Simulation summary

Q: What does PBEsol give for AlIr<sub>2</sub>ZrCa (I-4m2, #119)?
A: The lowest zone-center optical phonon frequency (negative if imaginary) is 103.5 1/cm.

Task: estimate the PET-OMAD-S (machine-learned potential) result for ScAu5 (P-62m).
Answer: lowest zone-center optical phonon frequency (negative if imaginary) 53.41 1/cm

Task: estimate the PBEsol result for Co<sub>2</sub>Fe<sub>3</sub>Mn (Cmmm, #65).
Answer: lowest zone-center optical phonon frequency (negative if imaginary) 150.5 1/cm

Task: estimate the PBEsol result for AgLaMgCa (P4mm, #99).
Answer: lowest zone-center optical phonon frequency (negative if imaginary) 83.41 1/cm

Task: estimate the PBEsol result for Al<sub>2</sub>Cu<sub>2</sub>Ag<sub>3</sub> (R3m, #160).
Answer: lowest zone-center optical phonon frequency (negative if imaginary) 40.78 1/cm

Q: What does r2SCAN give for Zn<sub>4</sub>FeSc<sub>5</sub> (P4/mmm, #123)?
A: The lowest zone-center optical phonon frequency (negative if imaginary) is 67.54 1/cm.

Q: What does Stillinger-Weber (force field) give for Zn<sub>3</sub>Cd<sub>2</sub>S<sub>2</sub>Se<sub>3</sub> (Imm2, #44)?
A: The lowest zone-center optical phonon frequency (negative if imaginary) is 50.64 1/cm.

Q: What does PBEsol give for AuPdV (I4mm, #107)?
A: The lowest zone-center optical phonon frequency (negative if imaginary) is 98.71 1/cm.

Task: estimate the PBEsol result for CuNiCoTi (P4mm, #99).
Answer: lowest zone-center optical phonon frequency (negative if imaginary) 185.1 1/cm

Q: What does PET-MAD-S 1.6 (machine-learned potential) give for CuCsSe (Cmcm, #63)?
A: The lowest zone-center optical phonon frequency (negative if imaginary) is 23.75 1/cm.

Q: What does MACE-MPA-0 (machine-learned potential) give for SnAuPd<sub>3</sub> (C2/c, #15)?
A: The lowest zone-center optical phonon frequency (negative if imaginary) is 34.99 1/cm.

Q: What does PBEsol give for SnAg<sub>2</sub>BeS<sub>4</sub> (I-4, #82)?
A: The lowest zone-center optical phonon frequency (negative if imaginary) is 35.51 1/cm.

Task: estimate the PBEsol result for W<sub>5</sub>Ta<sub>4</sub> (I4/mmm, #139).
Answer: lowest zone-center optical phonon frequency (negative if imaginary) 110.8 1/cm

Task: estimate the PBEsol result for In4AlAs3Sb2 (Cm).
Answer: lowest zone-center optical phonon frequency (negative if imaginary) 34.08 1/cm

Q: What does LDA give for SnSc<sub>2</sub>O<sub>2</sub> (I4/mmm, #139)?
A: The lowest zone-center optical phonon frequency (negative if imaginary) is 66.53 1/cm.

Task: estimate the MACE-MPA-0 (machine-learned potential) result for Y2CoZn (P4/mmm).
Answer: lowest zone-center optical phonon frequency (negative if imaginary) 84.23 1/cm

Task: estimate the PET-OMat-S (machine-learned potential) result for LaPtPdIn (R3m).
Answer: lowest zone-center optical phonon frequency (negative if imaginary) 69.15 1/cm

Q: What does PBEsol give for W<sub>2</sub>NiCoP<sub>4</sub> (P-3m1, #164)?
A: The lowest zone-center optical phonon frequency (negative if imaginary) is 100.8 1/cm.

Q: What does PET-OMAD-S (machine-learned potential) give for In2AlPAs2 (I-4m2)?
A: The lowest zone-center optical phonon frequency (negative if imaginary) is 57.57 1/cm.

Task: estimate the PET-OMAD-S (machine-learned potential) result for ScIrGa2 (P21/m).
Answer: lowest zone-center optical phonon frequency (negative if imaginary) 74.45 1/cm

Q: What does MEAM (force field) give for PdCo<sub>3</sub> (P6<sub>3</sub>/mmc, #194)?
A: The lowest zone-center optical phonon frequency (negative if imaginary) is 141.1 1/cm.

Task: estimate the PBEsol result for HgCdMgTe<sub>3</sub> (Cm, #8).
Answer: lowest zone-center optical phonon frequency (negative if imaginary) 27.37 1/cm

Q: What does MACE-MPA-0 (machine-learned potential) give for NbHfAlO<sub>6</sub> (P4<sub>2</sub>nm, #102)?
A: The lowest zone-center optical phonon frequency (negative if imaginary) is 55.11 1/cm.

Q: What does MACE-MPA-0 (machine-learned potential) give for NiPd<sub>2</sub> (I4/mmm, #139)?
A: The lowest zone-center optical phonon frequency (negative if imaginary) is 116.7 1/cm.

Q: What does SevenNet-0 (machine-learned potential) give for NiTiSc (P-62m, #189)?
A: The lowest zone-center optical phonon frequency (negative if imaginary) is 70.43 1/cm.

Q: What does SevenNet-0 (machine-learned potential) give for ZrHfCSi (P4/mmm, #123)?
A: The lowest zone-center optical phonon frequency (negative if imaginary) is -169.7 1/cm.

Q: What does EAM (force field) give for AgMo<sub>3</sub> (Cmmm, #65)?
A: The lowest zone-center optical phonon frequency (negative if imaginary) is 58.96 1/cm.

Q: What does SevenNet-0 (machine-learned potential) give for Co<sub>5</sub>IrSc<sub>6</sub> (Cmmm, #65)?
A: The lowest zone-center optical phonon frequency (negative if imaginary) is 54.05 1/cm.

Task: estimate the PBEsol result for BeRbF<sub>3</sub> (P2<sub>1</sub>2<sub>1</sub>2<sub>1</sub>, #19).
Answer: lowest zone-center optical phonon frequency (negative if imaginary) 27.17 1/cm

Task: estimate the PET-OMat-S (machine-learned potential) result for ZnSc<sub>6</sub>Te<sub>2</sub> (P-62m, #189).
Answer: lowest zone-center optical phonon frequency (negative if imaginary) 81.45 1/cm

Task: estimate the PBEsol result for GaBiO<sub>3</sub> (R-3, #148) (remark: doubtful: it relaxed to a cell whose proportions differ from the given one's by over 8%).
Answer: lowest zone-center optical phonon frequency (negative if imaginary) 99.32 1/cm

Task: estimate the PBEsol result for In<sub>2</sub>PdSr<sub>2</sub> (C2/m, #12).
Answer: lowest zone-center optical phonon frequency (negative if imaginary) 48.05 1/cm